Compound  Case  Functional  Remark  Result
amorphous SiO2 with 4.1 OH/nm²  reaction O-H* + HfCp2Cl2 → O-Hf(C5H5)Cl2* + CpH (HfCp2Cl2 = dichlorobis(cyclopentadienyl)hafnium) at a full inhibitor layer of acetic acid (bound by AcOH + OH* → C2H3O2* + H2O; 3.4 per nm²), 1.45 nm² cell, gas at 10 Pa  transition-state theory on r2SCAN+rVV10  not checked against measurements; a spectator ligand has slipped on or left its metal; one patch of a glass that a learned potential made; the slab has a lower form; with estimated vibrations  log10 of the net rate per site in s⁻¹ at 150 °C, for this reaction in the absence of competing ones -32.8; log10 of the net rate per site in s⁻¹ at 250 °C, for this reaction in the absence of competing ones -27.1; log10 of the net rate per site in s⁻¹ at 350 °C, for this reaction in the absence of competing ones -23.3
a-Si3N4 slab terminated by NH2 (4.3 nm⁻²) and NH (4.3 nm⁻²)  reaction [C5H7O2]* + MoO2Br2 → Br* + [C5H7O2]MoO2Br at a full inhibitor layer of acetylacetone (enol) (bound by Hacac + NH2* → C5H7O2* + NH3; 3.4 per nm²), less one molecule per cell,, 1.16 nm² cell, gas at 10 Pa  transition-state theory on r2SCAN+rVV10  not checked against measurements; its edge-sharing tetrahedra may be unusually reactive; one patch of a glass that a learned potential made; the slab has a lower form; with estimated vibrations  log10 of the net rate per site in s⁻¹ at 250 °C, for this reaction in the absence of competing ones -17.6; log10 of the net rate per site in s⁻¹ at 400 °C, for this reaction in the absence of competing ones -13.8; log10 of the net rate per site in s⁻¹ at 550 °C, for this reaction in the absence of competing ones -11.3